Formula  Space group  Case  Method  Remark  Surface energy σ [J m-2]  measured
bct Sn  I4/mmm  (100) surface, 6.0 Å film  LDA (VWN)  doubtful: it includes the strain energy of another functional's geometry  0.5  Sn (I41/amd): mean surface energy = 0.685 J/m² (at the melting point)
HfNi<sub>2</sub>Si<sub>2</sub> (100)  I4/mmm  3.7 Å thick layer  PET-OMAD-S (machine-learned potential)  -  2.2  -
dhcp cobalt (0001)  P6<sub>3</sub>/mmc  9.9 Å thick layer  DFT (PBE)  doubtful: it includes the strain energy of another functional's geometry  2.1  Co (phase not stated): mean surface energy = 1.95 J/m² (at melting point)
monoclinic zirconia (001)  P2<sub>1</sub>/c  10.4 Å thick layer  revPBE  doubtful: it includes the strain energy of another functional's geometry  1.0  ZrO2 (monoclinic, P21/c): mean surface energy = 3.4 J/m² (surface enthalpy, anhydrous surface, averaged over facets, calorimetry on nanoparticles)
Pt<sub>2</sub>B (10-10)  P6<sub>3</sub>/mmc  7.6 Å thick layer  DFT (PBE)  -  1.2  -
MgGeO<sub>2</sub> (001)  Pnma  15.1 Å thick layer  SCAN  doubtful: it includes the strain energy of another functional's geometry  0.5  -
copper(II) selenide (110)  F-43m  7.6 Å thick layer  PET-MAD-S 1.6 (machine-learned potential)  -  0.5  -
FeNiB (110)  Fmmm  5.3 Å thick layer  PET-OMat-S (machine-learned potential)  -  2.4  -